Computed values

Crystal  Symmetry  Case  Theory  Mean surface energy γ [J/m2]  Mean surface stress (f_xx + f_yy)/2 (tension positive) [N/m]
SrAuZn3 (101) surface  I4mm  terminated by Sr over Zn and Au and, on the other side, terminated by Zn over Zn and Au  r²SCAN  0.91  0.0